Compound & Case & Theory & Remark & Isotropic ²⁹Si hyperfine coupling a [MHz] & Axial ²⁹Si hyperfine coupling b (A∥ = a + 2b) [MHz] \\
\hline
diamond cubic silicon & interstitial Y atom (Y_i), charge 0, spin 3/2, about Td symmetry, nucleus: Si with 4 Si at 2.30 to 2.35 Å, 4.86 Å from the atom with the most spin, mean of 4 alike & DD-PBE0 on HSE06 geometries & the ground state is unsure; probably depends on the cell's size; the isotropic part lacks core polarization & -6.34 & 0.10 \\